Simulation summary

Calculations on Li2ScHO2 (P-3m1) (element: H) with r²SCAN, harmonic yield a root-mean-square displacement of H along one axis at 298 K by r2SCAN of 0.161 Å.
With r²SCAN, harmonic, we obtain for Ba2H3I (P-3m1) (element: H) a root-mean-square displacement of H along one axis at 298 K by r2SCAN of 0.188 Å.